Computed values

As measured, LiB(OH)4 (Pbca) has a formation enthalpy of -1627.5 kJ/mol. Within r²SCAN, LiB(OH)<sub>4</sub> (space group Pbca, No. 61) is found to have an E<sub>f</sub> of -1.66 eV atom⁻¹.
Hf8Ni3Ag (space group P4/mmm) was studied in r²SCAN, where its E<sub>f</sub> equals -0.24 eV atom⁻¹.
Within r²SCAN, Th<sub>6</sub>Cd<sub>7</sub> (space group Pbam, No. 55) is found to have an E<sub>f</sub> of -0.17 eV atom⁻¹.
Within r²SCAN, Nd<sub>4</sub>Mg<sub>7</sub>Ge<sub>6</sub> (space group C2/m, No. 12) is found to have an E<sub>f</sub> of -0.64 eV atom⁻¹.
Within r2SCAN+U, La<sub>2</sub>NiRhO<sub>6</sub> (space group C2/m, No. 12) is found to have an E<sub>f</sub> of -2.50 eV atom⁻¹.
Within r²SCAN, Pd<sub>4</sub>Au<sub>3</sub>Sb (space group I4/mmm, No. 139) is found to have an E<sub>f</sub> of -0.22 eV atom⁻¹.
Within r²SCAN, EuZnB<sub>5</sub>O<sub>10</sub> (space group P2<sub>1</sub>/c, No. 14) is found to have an E<sub>f</sub> of -2.62 eV atom⁻¹.
Within r²SCAN, ZrNi<sub>9</sub>Zn<sub>2</sub> (space group P4/mmm, No. 123) is found to have an E<sub>f</sub> of -0.21 eV atom⁻¹.
Within r2SCAN+U, Mo(PO<sub>4</sub>)F (space group C2/m, No. 12) is found to have an E<sub>f</sub> of -2.37 eV atom⁻¹.
Within r²SCAN, NaLiRuF<sub>6</sub> (space group C2/c, No. 15) is found to have an E<sub>f</sub> of -2.54 eV atom⁻¹.
Cr<sub>4</sub>Mn<sub>2</sub>Zn<sub>3</sub>N<sub>3</sub> (space group C2/c, No. 15) was studied in r²SCAN, where its E<sub>f</sub> equals -0.42 eV atom⁻¹.
Within r²SCAN, ordered ZrAs<sub>0.5</sub>P<sub>0.5</sub> (space group R3m, No. 160) is found to have an E<sub>f</sub> of -1.45 eV atom⁻¹.
Within r2SCAN+U+rVV10, Mg<sub>5</sub>MnCl<sub>12</sub> (space group C2/m, No. 12) is found to have an E<sub>f</sub> of -2.07 eV atom⁻¹.
Within r²SCAN, V2NiRh9 (space group P4/mmm) is found to have an E<sub>f</sub> of -0.27 eV atom⁻¹.
Ba8NiAu2 (space group C2/m) was studied in r2SCAN+rVV10, where its E<sub>f</sub> equals -0.24 eV atom⁻¹.
Within r²SCAN, YTi<sub>5</sub> (space group P-62m, No. 189) is found to have an E<sub>f</sub> of 0.15 eV atom⁻¹.